Simulation summary

| Formula | Case | Functional | Mean bond length of Al (inside a domain) [Å] | Mean bond length of Ga (inside a domain) [Å] | Mean bond length of Al (at the wall) [Å] | Mean bond length of Ga (at the wall) [Å] |
|---|---|---|---|---|---|---|
| 180° domain wall on the (11-20) plane in wurtzite Al0.167Ga0.833N | a-plane (armchair) inversion domain boundary, one random occupation of 240 lattice sites | r2SCAN+rVV10 | 1.893 | 1.943 | 1.886 | 1.937 |